Simulation summary

Calculations on the (100) surface of Y-Cu-Bi compound YCuBi2 in P4/nmm, no. 129 (9.0 Å thick film) with HSE yield a theoretical VBM–CBM gap of 0.00 eV.

Calculations on the (100) surface of La-Pd-Zn-Ga compound LaPdZnGa2 in I-4m2, no. 119 (8.7 Å thick film) with GGA-PBEsol yield a theoretical VBM–CBM gap of 0.00 eV.

With GGA-PBEsol, we obtain for the (001) surface of Sc2As (scandium arsenide) in P4/nmm, no. 129 (7.4 Å thick film) a theoretical VBM–CBM gap of 0.00 eV.

Calculations on CuNiSbS3 (010) in P212121, no. 19 (7.4 Å thick film) with r2SCAN+SOC (remark: doubtful: the gap is so narrow that the bands may be crossed or inverted) yield a theoretical VBM–CBM gap of 0.13 eV.